La6Al2NO (Fm-3m), Ga substituting for Al, 1 in 8; BEEF-vdW; density of states within about 0.4 eV of the Fermi level 0.644 states/eV per atom
V3Cu (Pm-3n, #223), Mn atom occupying a vanadium lattice site, 1 of 24 replaced; PBEsol; density of states within about 0.4 eV of the Fermi level 1.349 states/eV per atom; spin polarisation near the Fermi level 1.00 %; net spin moment of the cell 2.628 μB; largest spin moment on one atom 0.325 μB
TiRhPdCu (Pmmm, #47), neutral antisite Ti on the Cu sublattice, periodic cell with 32 atoms; HSE06; density of states within about 0.4 eV of the Fermi level 0.340 states/eV per atom
Ta3Pd (Pm-3n, #223); HSE12; density of states within about 0.4 eV of the Fermi level 0.713 states/eV per atom
Ir2NiCu2Al3 (Cmm2, #35), Pd atom occupying a Ni lattice site, 1 of 4 replaced; r²SCAN; density of states within about 0.4 eV of the Fermi level 0.449 states/eV per atom
MnPd10 (C2/m, #12); r²SCAN; density of states within about 0.4 eV of the Fermi level 1.096 states/eV per atom; spin polarisation near the Fermi level -22.69 %; largest spin moment on one atom 4.262 μB
Zr3CoAl3Sn2 (P31m, #157); r2SCAN+rVV10; density of states within about 0.4 eV of the Fermi level 0.411 states/eV per atom; spin polarisation near the Fermi level -3.28 %; largest spin moment on one atom 1.081 μB
SrLaAuIn (F-43m, #216), neutral antisite La on the In sublattice, periodic cell with 32 atoms; optB88-vdW; density of states within about 0.4 eV of the Fermi level 0.757 states/eV per atom
Ti3Ta2NbRu6 (P-3m1, #164); optB88-vdW; density of states within about 0.4 eV of the Fermi level 1.123 states/eV per atom
CaAgNi4 (I-4m2, #119); r²SCAN; density of states within about 0.4 eV of the Fermi level 1.008 states/eV per atom; shear modulus (Hill average) 61.21 GPa; Young's modulus (Hill average) 159.1 GPa; elastic constant C11 217.4 GPa; elastic constant C12 82.72 GPa; elastic constant C13 96.71 GPa
Hf3Ir2Au3 (P-62m, #189); r²SCAN (remark: doubtful); density of states within about 0.4 eV of the Fermi level 0.451 states/eV per atom
Hf4Ta4Mn7Ru (P-43m, #215); r²SCAN; density of states within about 0.4 eV of the Fermi level 0.621 states/eV per atom; spin polarisation near the Fermi level -43.44 %; largest spin moment on one atom 0.466 μB; energy of mixing from HfTaMn2 and HfTaRu2 in the Fm-3m structure -19.47 meV/atom
C14 Be2W (P63/mmc), neutral Be-on-W antisite, 36-atom cell; HSE12s+SOC; density of states within about 0.4 eV of the Fermi level 0.171 states/eV per atom
B11 TiAu (P4/nmm); LDA; density of states within about 0.4 eV of the Fermi level 0.626 states/eV per atom
Ta2NbMo2S10 (P1, #1), Sb atom occupying a S lattice site (site 5 of 10), 1 of 20 replaced; r2SCAN+rVV10+SOC; density of states within about 0.4 eV of the Fermi level 0.386 states/eV per atom
Zr2V3Al (R-3m, #166), Mo atom occupying a Zr lattice site, 25% Mo substitution; r²SCAN; density of states within about 0.4 eV of the Fermi level 1.267 states/eV per atom